{"compound": "Pt5NiAl9", "space_group": "P3m1", "system": "neutral Al vacancy (site 8 of 9), 45-atom cell", "method": "r2SCAN", "average outward breathing displacement of the defect's nearest neighbours [Å]": -0.040, "max. displacement of host atoms [Å]": 0.154}
{"compound": "Ti6Nb3Fe2Co", "space_group": "Cmmm", "method": "AM05", "density of states N(E) averaged over approximately EF ± 0.4 eV [states/eV per atom]": 0.965, "spin polarisation in the vicinity of the Fermi level [%]": 1.53, "highest spin moment of any atom [μB]": 0.210}
{"compound": "PtPd2In", "space_group": "P4/mmm, no. 123", "system": "Au_Pd center, 6.25% Au", "method": "r2SCAN", "density of states N(E) averaged over approximately EF ± 0.4 eV [states/eV per atom]": 0.687}
{"compound": "Hf6ZrTi2", "space_group": "P6/mmm, no. 191", "system": "(10-10) face, 8.4 Å film", "method": "MACE-MPA-0 (machine-learned potential)", "surface energy γ [J/m²]": 2.0}
{"compound": "Ti2CuAl", "space_group": "Pmmm, no. 47", "system": "Va_Cu^{×} center, 32-atom cell", "method": "r2SCAN", "density of states N(E) averaged over approximately EF ± 0.4 eV [states/eV per atom]": 0.874}
{"compound": "Cs4ClI3", "space_group": "Cmmm, no. 65", "system": "Cl_i^{×} center, 32-atom cell", "method": "r²SCAN+rVV10", "calculated widest DOS gap near the Fermi level EF [eV]": 3.461, "calculated ε(lowest unoccupied) − ε(highest occupied) [eV]": 0.871}
{"compound": "beryllium diphosphide (BeP2)", "space_group": "P4_12_12, no. 92", "system": "(001) face, 12.7 Å film", "method": "HSEsol", "EA [eV]": 3.9}
{"compound": "Nb2V2C3", "space_group": "R3m, no. 160", "system": "Ta_Nb center (6-fold site), 1 in 8", "method": "optB86b-vdW", "remark": "doubtful: it includes the strain energy of another functional's geometry", "energy of substitution [eV]": -0.2}
{"compound": "L12 PdCu3", "system": "Re_Pd center, 1 in 8", "method": "HSE06", "energy of substitution [eV]": 3.5}
{"compound": "L12 FePd3", "system": "Si_Pd center, 1 in 24", "method": "r2SCAN", "remark": "doubtful: the average over energy may be far from the value at the Fermi level itself, and can even change the other way", "density of states N(E) averaged over approximately EF ± 0.4 eV [states/eV per atom]": 0.749, "spin polarisation in the vicinity of the Fermi level [%]": -55.78}
{"compound": "Ba4SeTe3", "space_group": "Cmmm, no. 65", "method": "PET-OMAD-S (machine-learned potential)", "bulk modulus B [GPa]": 32}
{"compound": "FeCoNi4", "space_group": "Pmm2, no. 25", "system": "(110) face, 6.0 Å film", "method": "SOGGA", "net spin moment [μB per atom]": 1.2}
{"compound": "Cs2I3BrF2", "space_group": "I4mm", "method": "r²SCAN+rVV10", "ΔHf [eV/atom]": -1.7}
{"compound": "D88 pentatitanium trisilicide", "system": "Hf_Ti center (8-fold site), 1 in 30", "method": "HISS", "density of states N(E) averaged over approximately EF ± 0.4 eV [states/eV per atom]": 0.382}
{"compound": "Ru3Ir", "space_group": "P63/mmc", "method": "r²SCAN+rVV10", "density of states N(E) averaged over approximately EF ± 0.2 eV [states/eV per atom]": 0.830}
{"compound": "SnPt3S8", "space_group": "P2/m, no. 10", "system": "freestanding sheet, 1 layer", "method": "rVV10", "cleaving energy [J/m²]": 0.4}
{"compound": "CuAl2Ru2", "space_group": "P4/m, no. 83", "method": "PBEsol", "density of states N(E) averaged over approximately EF ± 0.4 eV [states/eV per atom]": 0.642}
{"compound": "YMnPt6", "space_group": "P4/mmm, no. 123", "system": "Cu_Pt center (next to 4 Mn and 8 Pt), 1 in 24", "method": "r2SCAN", "unit-cell parameter a [Å]": 4.015, "unit-cell edge length c [Å]": 7.956, "average distance from the dopant site to its 12 nearest neighbors [Å]": 2.751, "ΔV_atom/V_atom [%]": -0.533}
{"compound": "CdHgSSe", "space_group": "Pmn21", "system": "(100) surface, 10.6 Å film", "method": "r2SCAN", "EA [eV]": 4.6}
{"compound": "Ti7CN6", "space_group": "C2/m, no. 12", "system": "Va_Ti^{×} center (site 3 of 4), 42-atom cell", "method": "HSE06", "density of states N(E) averaged over approximately EF ± 0.4 eV [states/eV per atom]": 0.247}
{"compound": "Ag3PSe4", "space_group": "Pmn2_1, no. 31", "system": "Sn_Ag center (site 1 of 2), 1 in 12", "method": "PBEsol", "calculated widest DOS gap near the Fermi level EF [eV]": 0.228, "calculated ε(lowest unoccupied) − ε(highest occupied) [eV]": 0.000}
{"compound": "CuB2SnO6", "space_group": "P-1, no. 2", "method": "HSE06", "calculated ε(lowest unoccupied) − ε(highest occupied) [eV]": 3.910, "highest spin moment of any atom [μB]": 0.806}
{"compound": "YNiAu", "space_group": "P2_1/c, no. 14", "method": "r2SCAN", "density of states N(E) averaged over approximately EF ± 0.4 eV [states/eV per atom]": 0.632}
{"compound": "Ir3PtB8", "space_group": "Fmm2", "method": "PBEsol", "cell volume per atom [Å³/atom]": 10}
{"compound": "KEuPdO3", "space_group": "C2/m", "method": "HSE06", "net spin moment [μB per atom]": 1.0}
{"compound": "RbLiH2Br4", "space_group": "I222, no. 23", "method": "PBEsol", "electron effective mass [m0]": 0.37}
{"compound": "SnGe4S2Te3", "space_group": "R3m", "system": "(11-20) surface, 6.1 Å film", "method": "SOGGA", "EA [eV]": 4.2}
{"compound": "RbK2PtO4", "space_group": "I-4m2, no. 119", "method": "MACE-MPA-0 (machine-learned potential)", "elastic constant C44 [GPa]": 10.50, "Poisson's ratio νH in the Hill approximation": 0.279, "polycrystalline longitudinal elastic wave velocity vl [km s⁻¹]": 3.375, "shear sound speed (polycrystalline) [km s⁻¹]": 1.869, "Debye characteristic temperature from elastic data [K]": 228.4}
{"compound": "Cd7S4Se3", "space_group": "R3m, no. 160", "system": "Va_S^{×} center (site 3 of 4), 42-atom cell, from the pure elements", "method": "GAM", "remark": "doubtful: it includes the strain energy of another functional's geometry", "formation energy E_f [eV]": 1.8}
{"compound": "Mg3RhAg2", "space_group": "P-3m1, no. 164", "system": "(10-10) face, 3.9 Å film", "method": "r2SCAN", "remark": "doubtful", "work function Φ [eV]": 3.3}
{"compound": "UV2O6", "space_group": "C2/m, no. 12", "method": "r2SCAN", "net spin moment [μB per atom]": 0.4}
{"compound": "Cr3Ge", "space_group": "Pm-3n, no. 223", "system": "Ag_Cr center, 1 in 24", "method": "r2SCAN", "remark": "doubtful: it includes the strain energy of another functional's geometry", "energy of substitution [eV]": 2.9}